Calculated properties

The Ba-H pair (Ba_Hf–H_i) in baddeleyite-type hafnium dioxide (in its lowest form at each charge) was studied in DD-r²SCAN (remark: not checked against measurements), where its trap level E_t − E_v (-/3-) equals 4.82 eV, its dε(-1/-3)/dP, referenced to the VBM equals 16 meV/GPa and its pressure dependence of the (-1/-3) level depth below E_C, d(E_C − E_T)/dP equals -8 meV/GPa.
Within HSE06, the Zn-vacancy pair (Zn_Al–Va_Al) in aluminium nitride (net spin 2 μB at charge 0 and 3 μB at charge -1) (remark: the spin is unsure; may be a broken-symmetry spin state) is found to have a trap level E_t − E_v (0/-) of 1.55 eV and a trap depth E_c − E_t (0/-) of 4.05 eV.
Interstitial Ru (Ru_i) in ordered In0.5Al0.5P [P-4m2, no. 115] was studied in G₀W₀@r²SCAN + r²SCAN relaxation energies (remark: a lower state may be missing; less sure for a partly filled d or f shell; a charge may not be stable; not converged with the cell's size; not checked against measurements), where its trap level E_t − E_v (-/2-) equals 2.17 eV.
Au at the Sn position (Au_Sn) in rutile stannic oxide [P4_2/mnm, no. 136] (net spin 0 μB at charge +1 and 1 μB at charge 0) was studied in HISS (remark: this method missed its lab check), where its trap level E_t − E_v (+/0) equals 2.34 eV and its trap depth E_c − E_t (+/0) equals 1.71 eV.
Within HSE06, the Mg-F pair (Mg_Si–F_i) in 4H-carborundum (on the quasi-cubic site of Si, net spin 2 μB at charge +1 and 1 μB at charge 0) (remark: the spin is unsure) is found to have a trap level E_t − E_v (+/0) of 0.48 eV and a trap depth E_c − E_t (+/0) of 2.66 eV.
Within HISS, Co at the Al position (Co_Al) in alpha-aluminium oxide [R-3c, no. 167] (net spin 2 μB at charge 0 and 3 μB at charge -1, in a metastable form at charge 0) (remark: a lower electronic state was found; this method missed its lab check) is found to have a trap level E_t − E_v (0/-) of 2.92 eV and a trap depth E_c − E_t (0/-) of 6.52 eV.
Within HSE06, the Al-H pair (Al_Si–H_i) in quartz (silicon dioxide) [P3_221, no. 154] (net spin 0 μB at charge 0 and 1 μB at charge -1) (remark: one charge is never the lowest (negative U)) is found to have a trap level E_t − E_v (0/-) of 7.28 eV and a trap depth E_c − E_t (0/-) of 0.54 eV.
The vacancy-F pair (Va_Ga–F_i) in gallium(III) nitride (net spin 1 μB at charge +1 and 2 μB at charge 0) was studied in HISS (remark: the spin is unsure; may be a broken-symmetry spin state; the same atoms are lower as another defect; this method missed its lab check), where its trap level E_t − E_v (+/0) equals 1.59 eV and its trap depth E_c − E_t (+/0) equals 2.47 eV.